{"compound": "Sc2Ra3O5F2", "space_group": "I4/mmm, tetragonal", "method": "r²SCAN", "nearest-neighbour bond length d(Sc–O) [Å]": 2.01, "nearest-neighbour bond length d(Sc–F) [Å]": 2.46, "nearest-neighbour bond length d(Ra–O) [Å]": 2.72}
{"compound": "SnAgCu", "space_group": "Immm, orthorhombic", "method": "r²SCAN", "ε′(633 nm)": -21, "optical dielectric constant (imaginary part, 633 nm)": 9.8}
{"compound": "Ce2SiBr2", "space_group": "R-3m, rhombohedral", "method": "r2SCAN+rVV10", "valence-band hole effective mass within the ab plane [mₑ]": 18}
{"compound": "Heusler InAu2Y", "space_group": "Fm-3m, cubic", "method": "r²SCAN", "Y 4d partial density of states at the Fermi level per eV per Y atom": 0.68, "Au 5d partial density of states at the Fermi level per eV per Au atom": 0.083, "In 5s partial density of states at the Fermi level per eV per In atom": 0.035, "In 5p partial density of states at the Fermi level per eV per In atom": 0.47}